Q: What does r²SCAN+rVV10 give for a vacuum-separated Hf0.5Zr0.5O2 (100) slab containing 6 cation planes and constructed from the antipolar orthorhombic structure (space group Pbca) (indexed with a = 10.0 Å, b = 5.2 Å, c = 5.1 Å, alternating Hf/Zr planes, -1.5% in-plane biaxial strain, unpassivated) (remark: this method missed its lab check; it may have no barrier to the lower form; only metastable)?
A: The cation interlayer relaxation Δd_2,3 vs. bulk (counted from the higher-E_vac surface) is 0.3 %, the cation interlayer relaxation Δd_3,4 vs. bulk (counted from the higher-E_vac surface) is -0.3 % and the cation interlayer relaxation Δd_4,5 vs. bulk (counted from the higher-E_vac surface) is 0.2 %.

Q: What does r²SCAN+rVV10 give for an unsupported 6-cation-layer (001) slab cleaved from ferroelectric o-HfO2 (Pca21) (polar along c, each face with 1 NH in place of 1 O per 26 Å² surface cell, polarity labels refer to the as-cut slab) (remark: not checked against measurements; the film left that phase as it relaxed, and what it became depends on the search)?
A: The percent change in the distance between cation planes 2 and 3 with respect to the bulk (counting from the positively polarized surface) is 4.1 %, the percent change in the distance between cation planes 3 and 4 with respect to the bulk (counting from the positively polarized surface) is 3.8 % and the percent change in the distance between cation planes 4 and 5 with respect to the bulk (counting from the positively polarized surface) is 4.1 %.